Computed values

Task: estimate the PBEsol on HSE06 geometries result for an osmium substitutional on zirconium (Os_{Zr}) in baddeleyite (ZrO2) (charge +1, spin 3/2, about C1 symmetry, nucleus: Zr with 7 O at 2.04 to 2.35 Å, 3.38 Å from the atom with the most spin) (remark: not checked against measurements).
Answer: CQ(⁹¹Zr) -29.6 MHz